First-principles data

Task: estimate the r²SCAN+rVV10 result for Rb2PuSe3 (C2/m).
Answer: first-neighbor distance r(Pu–Se) 2.85 Å and first-neighbor distance r(Rb–Se) 3.25 Å